[HSE06 on r2SCAN geometries] low-density amorphous InGaZnO4 (5.24 g/cm³), O atom (bonded to 2 In and 2 Zn; 3.73 Å from the defect) at interstitial H (charge -1; as a hydroxyl; nearest metals In at 2.6 Å, Zn at 2.6 Å, Ga at 3.0 Å, Ga at 3.0 Å and Ga at 3.1 Å) (remark: such values missed their lab check; a learned potential made the glass; metals trap two of the electrons, and in HSE06 such forms are almost never as stable as charge +1): ¹⁷O NMR quadrupolar coupling parameter C_Q = -3.81 MHz
[HSE06 on r2SCAN geometries] amorphous Ga2O3, O atom (bonded to 4 Ga; 3.28 Å from the defect) at an O vacancy (charge +2; the missing O was bonded to 4 Ga; nearest metals Ga at 2.1 Å, Ga at 2.2 Å, Ga at 2.3 Å, Ga at 2.4 Å and Ga at 3.3 Å) (remark: such values missed their lab check; a learned potential made the glass): ¹⁷O NMR quadrupolar coupling parameter C_Q = -1.46 MHz
[r2SCAN with semicore states] amorphous In-Ga-Zn oxide (In:Ga:Zn = 4:1:1), O atom (bonded to 3 In and 1 Zn at 2.06 to 2.20 Å), defect-free, quenched sample 3 (remark: such values missed their lab check; a learned potential made the glass): ¹⁷O NMR quadrupolar coupling parameter C_Q = 2.94 MHz
[r2SCAN] In-Ga-Zn oxide (amorphous, 1:3:2 metal atomic ratio), O atom (neighbours Ga at 1.86 Å (which has 3 O), Zn at 2.08 Å (4 O), In at 2.29 Å (6 O), In at 2.47 Å (6 O); 2.44 Å from the defect) at an O vacancy holding one H (charge +1; as H on metal; the missing O was bonded to 1 In and 3 Ga; nearest metals Ga at 1.6 Å, Ga at 2.3 Å, In at 2.4 Å, Ga at 2.5 Å and Ga at 3.1 Å) (remark: such values missed their lab check; a learned potential made the glass): ¹⁷O NMR quadrupolar coupling parameter C_Q = -1.35 MHz, quadrupolar asymmetry = 0.73
[LAK on r2SCAN geometries] In-Ga-Zn oxide (amorphous, 3:2:1 metal atomic ratio), O atom (bonded to 3 In; 3.49 Å from the defect) at an O vacancy (charge +2; the missing O was bonded to 2 In, 1 Ga and 1 Zn; nearest metals Zn at 2.5 Å, In at 2.8 Å, Ga at 2.8 Å, In at 3.3 Å and In at 3.5 Å) (remark: such values missed their lab check; a learned potential made the glass; includes a lasting rearrangement of the glass): ¹⁷O NMR quadrupolar coupling parameter C_Q = 5.76 MHz
[r2SCAN] a-InZnO (In:Zn = 5:1), O atom (bonded to 3 In and 1 Zn at 1.92 to 2.31 Å), pristine structure from quench run 2 (remark: such values missed their lab check; a learned potential made the glass): ¹⁷O NMR quadrupolar coupling parameter C_Q = -2.41 MHz, quadrupolar asymmetry = 0.82
[r2SCAN] In-Ga-Zn oxide (amorphous, 2:3:1 metal atomic ratio), O atom (neighbours Ga at 1.83 Å (which has 4 O), Ga at 1.94 Å (5 O), Zn at 2.25 Å (5 O), In at 2.38 Å (6 O); 2.39 Å from the defect) at an O vacancy (charge +2; the missing O was bonded to 2 Ga and 1 Zn; nearest metals Zn at 1.6 Å, Ga at 2.4 Å, Ga at 2.7 Å, Zn at 3.5 Å and Ga at 3.5 Å) (remark: such values missed their lab check; a learned potential made the glass): ¹⁷O NMR quadrupolar coupling parameter C_Q = -3.12 MHz, quadrupolar asymmetry = 0.83
[LAK on r2SCAN geometries] a-GaZnO (Ga:Zn = 5:1), O atom (bonded to 1 Ga and 2 Zn; to 2 Ga and 2 Zn without the defect; 2.58 Å from the defect) at an O vacancy holding one H (charge +1; as H on metal; the missing O was bonded to 2 Ga and 2 Zn; nearest metals Ga at 1.9 Å, Zn at 2.0 Å, Zn at 2.3 Å, Ga at 2.4 Å and Ga at 3.2 Å) (remark: such values missed their lab check; a learned potential made the glass): ¹⁷O NMR quadrupolar coupling parameter C_Q = 4.99 MHz
[r2SCAN with semicore states] In-Ga-Zn oxide (amorphous, 2:1:1 metal atomic ratio), O atom (bonded to 1 In, 1 Ga and 1 Zn at 1.84 to 2.14 Å), pristine structure from quench run 3 (remark: such values missed their lab check; a learned potential made the glass): ¹⁷O NMR quadrupolar coupling parameter C_Q = -3.48 MHz
[r2SCAN] In-Ga-Zn oxide (amorphous, 1:1:4 metal atomic ratio), O atom (bonded to 1 Ga and 2 Zn; 3.23 Å from the defect) at an O vacancy holding one H (charge -1; as H on metal; the missing O was bonded to 1 In and 3 Zn; nearest metals Zn at 1.6 Å, Zn at 1.8 Å, In at 2.0 Å, Zn at 2.1 Å and Zn at 3.5 Å) (remark: such values missed their lab check; a learned potential made the glass; it may ionize in a larger cell; metals trap two of the electrons, and in HSE06 such forms are almost never as stable as charge +1): ¹⁷O NMR quadrupolar coupling parameter C_Q = 5.12 MHz, quadrupolar asymmetry = 0.35
[HSE06 on r2SCAN geometries] In-Ga-Zn oxide (amorphous, 3:1:2 metal atomic ratio), O atom (bonded to 2 In and 2 Zn; 3.57 Å from the defect) at interstitial H (charge -1; as H on metal; nearest metals Ga at 1.6 Å, Zn at 2.1 Å, In at 3.1 Å, Zn at 3.2 Å and In at 3.3 Å) (remark: such values missed their lab check; a learned potential made the glass; usually not the lowest form at this charge; includes a lasting rearrangement of the glass): ¹⁷O NMR quadrupolar coupling parameter C_Q = 2.83 MHz
[HSE06 on r2SCAN geometries] amorphous In2O3, O atom (bonded to 3 In; 3.82 Å from the defect) at an O vacancy holding one H (charge +1; as H on metal; the missing O was bonded to 3 In; nearest metals In at 1.9 Å, In at 2.3 Å, In at 2.4 Å, In at 3.4 Å and In at 4.0 Å) (remark: such values missed their lab check; a learned potential made the glass): ¹⁷O NMR quadrupolar coupling parameter C_Q = 4.07 MHz
[HSE06 on r2SCAN geometries] amorphous In-Zn oxide (In:Zn = 1:5), O atom (bonded to 4 Zn; 2.96 Å from the defect) at an O vacancy holding one H (charge +1; as H on metal; the missing O was bonded to 4 Zn; nearest metals Zn at 2.0 Å, Zn at 2.1 Å, Zn at 2.2 Å, Zn at 2.6 Å and Zn at 3.6 Å) (remark: such values missed their lab check; a learned potential made the glass; includes a lasting rearrangement of the glass; the sign means little, as η is near 1): ¹⁷O NMR quadrupolar coupling parameter C_Q = 2.04 MHz
[HSE06 on r2SCAN geometries] a-InGaO (In:Ga = 1:2), O atom (bonded to 2 In and 2 Ga; 3.40 Å from the defect) at an O vacancy holding one H (charge -1; as H on metal; the missing O was bonded to 1 In and 3 Ga; nearest metals In at 2.0 Å, Ga at 2.1 Å, Ga at 2.2 Å, Ga at 2.4 Å and Ga at 3.2 Å) (remark: such values missed their lab check; a learned potential made the glass; metals trap two of the electrons, and in HSE06 such forms are almost never as stable as charge +1): ¹⁷O NMR quadrupolar coupling parameter C_Q = 4.13 MHz
[HSE06 on r2SCAN geometries] a-InZnO (In:Zn = 1:1), O atom (bonded to 3 In and 1 Zn; 3.07 Å from the defect) at an O vacancy holding two H (charge +2; as one H on metal and a hydroxyl; the missing O was bonded to 4 In; nearest metals In at 2.0 Å, In at 2.1 Å, In at 2.4 Å, In at 2.6 Å and In at 3.5 Å) (remark: such values missed their lab check; a learned potential made the glass): ¹⁷O NMR quadrupolar coupling parameter C_Q = 2.90 MHz
[LAK on r2SCAN geometries] In-Ga-Zn oxide (amorphous, 1:4:1 metal atomic ratio), O atom (bonded to 1 In and 3 Ga at 1.87 to 2.34 Å), pristine structure from quench run 1 (remark: such values missed their lab check; a learned potential made the glass): ¹⁷O NMR quadrupolar coupling parameter C_Q = 3.43 MHz